Computed values

DFT (r2SCAN) gives ordered CdSe₀.₅S₀.₅ (112) (No. 115) an E_vac − E_VBM of 6.08 eV.

r²SCAN+rVV10 predicts that SrPrEuNbO6 (P-1) has a modulus of rigidity of 62 GPa and an E-modulus of 162 GPa.

DFT (r2SCAN) gives Bi₂Al₄O₉ (No. 55) a calculated minimum direct band gap of 3.31 eV.

DFT (r2SCAN) predicts that Ga₈CrTa₇F₄₈ (No. 1) (remark: the magnetic order is undecided) has a site magnetic moment (max.) of 2.43 μ_B, a saturation magnetization of 0.06 T and a min(E_non-FM) − E_FM of -1 meV per magnetic atom.

DFT (r2SCAN) predicts that Hf₂GaGe (10-1) (No. 11) has a surface energy σ of 1.55 J m-2.

DFT (r2SCAN) predicts that an isolated Pd impurity in CrB-type WB has a solution energy of Pd on the W site of 1.03 eV, an E_sol(Pd_W) at the solubility limit of 1.26 eV, a change in supercell volume on replacing one tungsten atom with palladium of 0.6 Å^3 and an E_b(Pd_W–vacancy) of 0.19 eV.

RPBE gives stannite-type Cu₂CdSnSe₄ (001) (remark: relaxed again to a volume 9% larger than its try's) a RPBE adsorption energy of OH of 1.49 eV, a RPBE adsorption energy of OOH of 4.58 eV and a DFT-RPBE adsorption energy of OH relative to that of OOH of -3.089 eV.

DFT (r2SCAN) predicts that MoRu₂ (001) (No. 12) has a surface energy σ of 2.99 J m-2.

r²SCAN+rVV10 predicts that anti-CdI2-type Ti₂O (No. 164) has a degree of elongation of the equilibrium particle shape of 1, a Wulff shape flatness of 1.08, a ⟨γ⟩_Wulff of 2.20 J m-2, a formation energy of a 5 nm nanoparticle of -1.810 eV atom⁻¹ and a sphericity Ψ of the equilibrium particle shape of 0.91.

DFT (r2SCAN) predicts that the Alᵢ defect in Gd₂Si₂O₇ (No. 14) (remark: may include the filling of a band) has a binding energy of a single interstitial Al atom of -3.96 eV and an insertion voltage for a single Al atom of -1.32 V.

DFT (r2SCAN) gives Pt₂CuIn (110) (No. 123) a surface energy σ of 1.60 J m-2.

DFT (r2SCAN) predicts that BaSi₇P₁₀ (No. 1) has a crystal density of 2.88 g/cm^3, a ΔE vs. competing phases of -41 meV per atom and an atomization energy per atom of 4.19 eV atom⁻¹.

DFT (r2SCAN) predicts that FePd₈ (110) (No. 139) has a vacuum work function of 4.89 eV.

the study of a defect (r²SCAN, against HSE06's band edges) gives the Cuᵢ defect in SnGe₂O₆ (No. 15) a defect formation energy for a midgap Fermi level, minimized over the allowed atomic chemical potentials of -0.74 eV and an interstitial incorporation energy of copper from its elemental phase, with the Fermi level at the centre of the band gap of -0.74 eV.

DFT (r2SCAN) predicts that the (111) surface of TmIn3 (Pm-3m) has a r2SCAN molecular adsorption energy of H₂O of -0.85 eV.

DFT (r2SCAN) gives Y3Pd7As4 (C2/m) a degree of elongation of the equilibrium particle shape of 1, a Wulff shape flatness of 1.05, a percentage area of the main crystallographic form in the equilibrium habit of 23 %, a ⟨γ⟩_Wulff of 1.132 J m-2, a formation energy of a 5 nm nanoparticle of -0.824 eV atom⁻¹ and a sphericity Ψ of the equilibrium particle shape of 0.94.